Simulation summary

- β2(2×4) reconstruction of otherwise bare InAs(001), reaction AsH2C(CH3)3(g) + CH3* → AsHC(CH3)3* + CH4(g) (exchange with a surface group; the molecule's H atom bonds to the surface group's C atom, and the rest of the molecule stays on the surface) at a surface In atom at the trench's edge, a neighbouring As bears H, 2.96 nm² cell: r²SCAN+rVV10 TS distance between the H and C atoms that become bonded 1.46 Å, R(As-H) in the transition-state geometry, bond broken 1.84 Å, R(In-C) in the transition-state geometry, bond broken 2.38 Å, lower bound on the TS imaginary frequency 1196 cm⁻¹
- amorphous SiO2 with an areal OH density of 4.1 groups/nm², reaction O-H* + O-Mn(C5H5)* → (O)2Mn* + CpH (later ligand exchange; following O-H* + MnCp2 → O-Mn(C5H5)* + CpH; the grafted Mn is bonded to one O and one OH of the surface), 1.45 nm² cell: r²SCAN+rVV10 (remark: one patch of a glass that a learned potential made) TS distance between the H and C atoms that become bonded 1.37 Å, R(O-H) in the transition-state geometry, bond broken 1.29 Å, length of the shortest of 5 scissile Mn–C bonds in the TS geometry 2.34 Å, TS bond length r(Mn–C), longest of 5 bonds broken in the reaction 2.92 Å, lower bound on the TS imaginary frequency 1130 cm⁻¹